First-principles data

The band of the torsion of OH bonded to Si (one mode per cell) at the reacting site after the step O-H* + SiMe3(OMe) → O-SiMe2(OMe)* + CH4 on (101) surface of α-cristobalite SiO2 with 4.9 Q³ silanols/nm² (1.6 nm² supercell) was studied in DFT (PBEsol) (remark: not checked against measurements; the product may have lower forms; less sure, as it couples to atoms that were held), where its infrared band strength per cell for out-of-plane polarisation equals 4.1 km/mol.
The band of the antisymmetric deformation of CH3 bonded to S (2 modes per cell) at the reacting site after the step OH* + MeSO3H → O3SMe* + H2O on hydroxylated monoclinic HfO2(-111), with 2.3 terminal OH and 2.3 bridging OH per nm² (1.3 nm² cell) was studied in DFT (PBEsol) (remark: not checked against measurements; the product may have lower forms), where its infrared band strength per cell for out-of-plane polarisation equals 1.5 km/mol.
The band of the Ru-C stretch of C bonded to Ni, O and Ru (mixed with the motion of the slab's own bonds; skeletal bend at Ni bonded to three C and three Ru; 2 modes per cell) at the reacting site after the step Ni(CO)4 → Ni(CO)3* + CO* on bare ruthenium (0001) substrate (1.0 nm² supercell) was studied in DFT (PBEsol) (remark: not checked against measurements; the product may have lower forms), where its infrared band strength per cell for out-of-plane polarisation equals 0.7 km/mol.
Within DFT (PBEsol), the band of the bend of OH bonded to Si (one mode per cell) at the reacting site after the step O-SiH3* + H2O → O-SiH2(OH)* + H2 (earlier: SiH3(NiPr2) binds at O-H and loses NiPr2 as HNiPr2) on amorphous InGaZnO4 with a surface OH density of 6.9 nm⁻² (1.2 nm² supercell) (remark: not checked against measurements; one small patch, and a learned potential made the glass; the product may have lower forms) is found to have an infrared band strength per cell for out-of-plane polarisation of 1.8 km/mol.
The band of the antisymmetric Mo-C stretch of C bonded to Co, three Mo and O (the higher in wavenumber of 2 such; one mode per cell) at the reacting site after the step CoCp(CO)2 → Co(C5H5)(CO)* + CO* on bare molybdenum (110) substrate (1.1 nm² supercell) was studied in rev-vdW-DF2 (remark: not checked against measurements; the product may have lower forms), where its infrared band strength per cell for out-of-plane polarisation equals 0.3 km/mol.
Within rev-vdW-DF2, the band of the symmetric stretch of H bonded to B and Ge (one mode per cell) at the reacting site after the step B2H6(g) → BH3* + BH3(g) (at two bonded surface atoms (bare Ge and bare Ge)) on otherwise H-terminated Si(110) (1.3 nm² supercell) (remark: not checked against measurements; the product may have lower forms) is found to have an infrared band strength per cell for out-of-plane polarisation of 6.2 km/mol.
The band of the rock of CH3 bonded to N (mixed with the antisymmetric N-C stretch of CH3 bonded to N; the 4th highest in wavenumber of 4 such; one mode per cell) at the reacting site after the step N-H* + SiMe2(NMe2)2 → N-SiMe2(NMe2)* + HNMe2 on β-Si3N4(0001) covered with NH2 (6.0 nm⁻²) and NH (6.0 nm⁻²) (1.5 nm² supercell) was studied in DFT (PBEsol) (remark: not checked against measurements; the product may have lower forms; rough, from few k-points), where its infrared band strength per cell, summed over the two in-plane axes equals 0.9 km/mol.
Within DFT (PBEsol), the band of the bend of OH bonded to two Al (the highest in wavenumber of 4 such; one mode per cell) at the reacting site before the step Ru(chd)(CO)3 → Ru(chd)(CO)2* + CO (chd = 1,3-cyclohexadiene) on hydroxylated α-Al2O3(0001), with 15.3 bridging OH per nm² (1.4 nm² cell) (remark: not checked against measurements) is found to have an infrared band strength per cell for out-of-plane polarisation of 16 km/mol.
Within DFT (PBEsol), the band of the Ta-Cl stretch of Cl bonded to Ta (one mode per cell) at the reacting site after the step TaCl5 → TaCl4* + Cl* on bare iridium (111) substrate (1.0 nm² supercell) (remark: not checked against measurements; the product may have lower forms) is found to have an infrared band strength per cell for out-of-plane polarisation of 21 km/mol.
Within rev-vdW-DF2, the band of the symmetric N-C stretch of CH3 bonded to N (mixed with the rock of CH3 bonded to N; one mode per cell) at the reacting site after the step SiMe3(NMe2) → SiMe3* + NMe2* on clean GaN(10-10) (1.0 nm² supercell) (remark: not checked against measurements; the product may have lower forms) is found to have an infrared band strength per cell for out-of-plane polarisation of 12 km/mol.
The band of the torsion of OH bonded to Ge (one mode per cell) at the reacting site after the step O-H* + HfCl4 → O-HfCl3* + HCl on Ge(100)-(2×1) with coadsorbed OH and H (one pair per dimer, all OH along one edge of the dimer row) (1.3 nm² supercell) was studied in r2SCAN+rVV10 (remark: not checked against measurements; the product may have lower forms), where its infrared band strength per cell for out-of-plane polarisation equals 0.2 km/mol.